| compound | space group | method | mean atomic volume [Å³ per atom] |
|---|---|---|---|
| TaRh2Al | Fm-3m | BEEF-vdW | 15.3 |